Computed values

Within PBEsol (partly with r2SCAN force constants) + T-matrix and Boltzmann transport, H on O's site in monoclinic ZrO2 (P21/c) (threefold O site, charge +1, no free-carrier scattering, 1e20 defects/cm³, axes a < b < c) (remark: the same calculation in r2SCAN missed its lab check on dopants that give free carriers; the defect's scattering is probably a little low; the host's anharmonic force constants fit less well than usual) is found to have a lattice thermal conductivity along the a axis at room temperature of 9.87 W/(m·K), a κL along b at room temperature of 11.7 W/(m·K) and a lattice thermal conductivity κL along c* at room temperature of 8.79 W/(m·K). Within hybrid DFT (HSE06), a sodium dopant on an aluminum site (Na(Al)) in CuAu-ordered GaAlAs2 (ordered alloy, chemical potentials referenced to the elemental phases) (remark: not checked against measurements) is found to have a defect formation energy at mid-gap of 2.66 eV, a stable charge state q at midgap EF of -2 e, an E_f(q = 0, EF = E_VBM) of 3.40 eV, an E_f(q = -1, EF = E_VBM) of 3.82 eV and an E_f(q = -2, EF = E_VBM) of 4.51 eV. acetylacetone (enol) adsorbed on bare β-Si3N4(0001) (coverage 0.67 per nm², reacted: split into C5H7O2 (on N and Si) and H (on N), 1 O-H bond opened) was studied in RPBE-D3//r2SCAN+rVV10 (remark: not checked against measurements; the surface is metastable, as it has a lower form; other products may be lower), where its energy of reactive adsorption from the gas phase, negative for exothermic adsorption equals -6.22 eV. yttrium and vanadium co-doped tetragonal-phase ZrO2 (P42/nmc), at 3.12% and 3.12% of cation sites, respectively (fully relaxed, single Zr30YVO64 SQS) was studied in r2SCAN+rVV10 (remark: not checked against measurements), where its calculated band gap (counting any defect levels) equals 3.0 eV. Within rev-vdW-DF2//r2SCAN+rVV10, the etch step (*O)3Si(CH3) + HF(g) + H2O(g) → (*O)2SiF(CH3) + *OH + H2O(g) (HF breaking the Si-O back bond, with H2O as the proton's relay) on amorphous SiO2 slab with 4.1 Si-bound CH3 groups per nm² of surface (four-coordinate Si site, Si-O = 1.62/1.64/1.67 Å and Si-C = 1.85 Å in the initial state, 1.62 Å bond dissociates, 1.45 nm² periodic cell) (remark: not checked against measurements; may include the release of crowding strain; one patch of a glass that a learned potential made; one site of one small amorphous model) is found to have a net energy change from isolated reactants to isolated products of -0.15 eV and a ΔE (separated reactants → adsorbed products) of -0.66 eV. The reaction HfCp(NMe2)3 → C11H22HfN3* + H* (by C-H scission; HfCp(NMe2)3 = (cyclopentadienyl)tris(dimethylamido)hafnium) at a full inhibitor layer of 1,2,4-triazole (bound by triazole → C2H3N3*; 2.7 per nm²) on clean (110) facet of W (supercell area of 1.48 nm²) was studied in r2SCAN+rVV10 (remark: not checked against measurements), where its apparent activation energy relative to the separated reactants equals -0.39 eV, its activation energy from the adsorbed state equals 0.82 eV and its ΔETS, inhibited minus uninhibited surface, each at its best site equals 2.83 eV. gaseous WF6(NHMe2) was studied in PBE0-D3(BJ), where its shortest W-F distance, centre to ligand equals 1.859 Å, its upper end of the range of central W to ligand F distances equals 1.873 Å, its distance from the central W to the ligand N atom equals 2.328 Å, its IAO atomic charge at the W centre equals 2.42 e and its QTAIM charge on the central W equals 3.47 e. Within DFT (r2SCAN), the L12 Al3Sc Σ5 (210)[001] symmetric tilt boundary with P replacing Sc (solute coverage 0.89 atoms/nm²) is found to have a shortest P–Al interatomic distance of 2.53 Å, a shortest P–Sc interatomic distance of 2.74 Å and a normal expansion relative to the clean grain boundary of 0.04 Å. Within LAK on r2SCAN geometries, a Zn atom (bonded to 5 O at 1.98 to 2.45 Å) in a-InGaZnO (In:Ga:Zn = 5:1:6) (defect-free, melt-quenched sample 4) (remark: such values missed their lab check; a learned potential made the glass; the sign means little, as η is near 1) is found to have a C_Q(⁶⁷Zn) of -22.9 MHz. An O atom (neighbours Ga at 1.91 Å (which has 5 O), Ga at 1.92 Å (5 O), Zn at 2.02 Å (5 O); 2.94 Å from the defect) at an O vacancy (charge 0; the missing O was bonded to 2 Ga and 2 Zn; nearest metals Ga at 1.5 Å, Ga at 1.7 Å, Zn at 2.5 Å, Zn at 2.6 Å and Ga at 3.3 Å) in amorphous Ga-Zn mixed oxide with a molar Ga-to-Zn ratio of 5:1 was studied in r2SCAN ΔSCF (remark: not checked against measurements; a learned potential made the glass), where its EB(O 1s) − ⟨EB(O 1s, defect-free film)⟩ equals -0.52 eV. Within DFT (r2SCAN), one added water molecule (whole or as two hydroxyls) in amorphous In-Zn oxide (In:Zn = 1:2) (charge 0, as two hydroxyls, with O bonded to Zn at 1.95 Å, In at 2.19 Å, Zn at 2.29 Å, and O bonded to Zn at 1.96 Å, Zn at 1.98 Å, Zn at 2.46 Å) (remark: a learned potential made the glass) is found to have an ω_max of the defect (harmonic, host fixed) of 3449 cm⁻¹ and a Bader charge averaged over those O atoms of -1.29 e. Within LDA on rescaled PBEsol geometries, the close-packed B-type step (triangular microfacet) on the (111) surface of Cu (Fm-3m) (obtained from the unreconstructed stepped (775) surface with single-layer steps and 13.8 Å terraces) (remark: the same calculation in r2SCAN+rVV10 missed its lab check) is found to have an energy to form one repeat length of step edge of 318 meV and a ledge energy per unit length of 127.6 meV/Å.